Calculated properties

compound, space group, system, functional, remark, result
CuSnIrS4 (copper tin iridium sulfide), "Imma, #74", -, r2SCAN meta-GGA, -, vibrational free energy F_vib at T = 50 K 42 meV/atom; vibrational free energy F_vib at T = 100 K 40 meV/atom; vibrational free energy F_vib at T = 200 K 25 meV/atom; vibrational free energy F_vib at T = 298 K 1 meV/atom; vibrational free energy F_vib at T = 600 K -113 meV/atom; vibrational free energy F_vib at T = 1000 K -322 meV/atom
indium(III) selenide (In2Se3), "Imm2, #44", electrons as charge carriers, HSE06 + SOC, -, peak thermoelectric power factor per relaxation time at room temperature 1.5 ×10¹⁰ W/(m K² s); peak thermoelectric power factor per relaxation time at 600 K 4.1 ×10¹⁰ W/(m K² s); peak thermoelectric power factor per relaxation time at 900 K 7.4 ×10¹⁰ W/(m K² s)
KZnSb (potassium zinc antimonide), "P-6m2, #187", -, r2SCAN and r2SCAN+rVV10, -, largest electro-optic tensor element rij 3.97 pm/V; largest EO figure of merit n³r 159 pm/V; highest n³r normalized by the relative permittivity in the field direction 10.6 pm/V
Ba5P4 (barium phosphide), "Cmce, #64", -, r2SCAN+rVV10, -, highest lattice vibrational frequency 366 cm^-1
Pd5AgP (palladium silver phosphide), "P4/mmm, #123", -, r2SCAN meta-GGA, -, averaged Pd self-IFC 129 N/m; averaged Ag self-IFC 123 N/m; averaged P self-IFC 139 N/m
Fe3B2 (iron boride), "P4/mbm, #127", -, r2SCAN meta-GGA, without LO-TO splitting, top zone-centre optical mode 739 cm^-1
lanthanum dioxymonocyanamide (La2O2(CN2)), "P6_3/mmc, #194", -, r2SCAN meta-GGA, -, highest polar LO phonon frequency 2189 cm^-1
Rh2S3, R-3c, at 300 K, r2SCAN meta-GGA, -, median free path of the heat carriers 120 nm; median vg (heat carriers) 3.3 km s⁻¹; median lifetime of the phonons responsible for heat conduction 31 ps